Computed values

With rev-vdW-DF2, we obtain for the reaction SiN(CH3)2* → N(CH3)2* + Si* on Si-terminated IrSi(011) (axes b < a < c) (remark: this method missed its lab check) an activation barrier from the adsorbed reactant of 0.20 eV.
Calculations on the reaction Al(iPr-amd)I2* → AlI2* + iPr-amd* on Al-terminated θ-CuAl2(001) (iPr-amd: N,N'-diisopropylacetamidinate) with optB88-vdW//rev-vdW-DF2 (remark: the same calculation in rev-vdW-DF2 missed its lab check; the saddle has no imaginary mode on a rigid slab; the surface itself rearranges; further bonds break past the saddle) yield an activation barrier from the adsorbed reactant of 1.16 eV and an energy of the transition state relative to the gas-phase reactant of -0.31 eV.
Calculations on the reaction NH2NH* → NH2N* + H* on Mo(110) with r²SCAN+rVV10//rev-vdW-DF2 (remark: the same calculation in rev-vdW-DF2 missed its lab check) yield an activation barrier from the adsorbed reactant of 1.06 eV.
Calculations on the decomposition of surface-bound CH2CHCHCO to surface-bound CHCHCHCO and hydrogen adatom on Rh(111) with r²SCAN+rVV10//rev-vdW-DF2 (remark: the same calculation in rev-vdW-DF2 missed its lab check; the slab's lower magnetic state isn't used) yield an activation barrier from the adsorbed reactant of 0.54 eV and an energy of the transition state relative to the gas-phase reactant of -2.93 eV.
Calculations on the elementary step SiBrCH3* + * → SiCH3* + Br* on tetragonal MoSi2(112) with Si termination with RPBE//rev-vdW-DF2 yield an activation barrier from the adsorbed reactant of 0.21 eV.
With RPBE//rev-vdW-DF2, we obtain for the reaction HBr* → Br* + H* on Si-terminated tetragonal WSi2(112) an activation barrier from the adsorbed reactant of 0.04 eV and an energy of the transition state relative to the gas-phase reactant of 0.06 eV.
Calculations on N(CH3)2 ligand loss from Al(N(CH3)2)I* to give AlI* and N(CH3)2* on the Al-terminated γ-TiAl(110) surface with optB88-vdW//rev-vdW-DF2 (remark: the same calculation in rev-vdW-DF2 missed its lab check) yield an activation barrier from the adsorbed reactant of 0.93 eV.
Calculations on the reaction NiCp(NO)* → Ni(cyclo[CCHCHCHCH])(NO)* + H* on Al/Ni-terminated NiAl(110) with RPBE//rev-vdW-DF2 yield an activation barrier from the adsorbed reactant of 1.88 eV and an energy of the transition state relative to the gas-phase reactant of 1.30 eV.
Calculations on cyclo[CH2CH2CH2CH2CH2CH]* ⟶ cyclo[CH2CH2CH2CH2CHCH]* + H* on Al3Ti(110) with Al termination with optB88-vdW//rev-vdW-DF2 (remark: the same calculation in rev-vdW-DF2 missed its lab check) yield an activation barrier from the adsorbed reactant of 1.29 eV.
With optB88-vdW//rev-vdW-DF2, we obtain for the reaction CHC* → CH* + C* on Cu(111) (remark: the same calculation in rev-vdW-DF2 missed its lab check; the saddle has no imaginary mode on a rigid slab) an activation barrier from the adsorbed reactant of 2.80 eV.
Calculations on the reaction Ru(CH3)(CO)* → Ru(CO)* + CH3* on Ru(0001) with rev-vdW-DF2 (remark: this method missed its lab check) yield an activation barrier from the adsorbed reactant of 0.49 eV.
Calculations on the dissociation of adsorbed cyclo[CH2CH2CHCHCH] into adsorbed CpH and H on the Al/Co-terminated CoAl(110) surface with optB88-vdW//rev-vdW-DF2 (remark: the same calculation in rev-vdW-DF2 missed its lab check) yield an activation barrier from the adsorbed reactant of 0.47 eV.
Calculations on Al(CH3)2Cl(a) → Al(CH3)Cl(a) + CH3(a), RhAl(110), Al/Rh termination with r²SCAN+rVV10//rev-vdW-DF2 (remark: the same calculation in rev-vdW-DF2 missed its lab check) yield an activation barrier from the adsorbed reactant of 0.02 eV and an energy of the transition state relative to the gas-phase reactant of -1.84 eV.
With rev-vdW-DF2, we obtain for *CH3NCH decomposition to *CH3N + *CH over the Si-terminated (021) facet of ZrSi2 (lattice constants c < a < b) (remark: this method missed its lab check) an activation barrier from the adsorbed reactant of 0.90 eV.
Calculations on H2O(ads) → OH(ads) + H(ads) on Si-terminated NbSi2(10-12) with RPBE//rev-vdW-DF2 (remark: a lower path, on which other bonds change too, may exist) yield an activation barrier from the adsorbed reactant of 0.82 eV and an energy of the transition state relative to the gas-phase reactant of 0.71 eV.
Calculations on the reaction Al(C2H5)2I* → Al(C2H5)I* + C2H5* on Al/Sc-terminated Al3Sc(111) with rev-vdW-DF2 (remark: this method missed its lab check; an adsorbate has partly split) yield an activation barrier from the adsorbed reactant of 0.69 eV.